DFT results

Calculations on Sc₆BiSe₃ (space group #11) with hybrid DFT (HSE06) (remark: doubtful: it includes the strain energy of another functional's geometry) yield an enthalpy of formation of -1.18 eV/atom.
Calculations on Rb₅AgO₂S (space group #123) with DFT-PBEsol yield an enthalpy of formation of -0.98 eV/atom.